Compound	Space group	Case	Method	Result
TiCr5	C2/m	on the lattice of TiV5	DFT (r2SCAN)	nearest-neighbor distance averaged over all atoms 2.558 angstrom; average Cr-site bond length (first coordination sphere) 2.709 angstrom
ScPt$_{2}$Zn$_{3}$	P6/mmm	-0.5% (0001) biaxial strain	DFT (r2SCAN)	volume per atom 16.0 Å³/atom